DFT-LDA run on Bi4Sb4SeSTe10 (P1) finished: mixing energy relative to Bi2Sb2SeTe5 and Bi2Sb2STe5 in the Cm structure = -0.178 meV per atom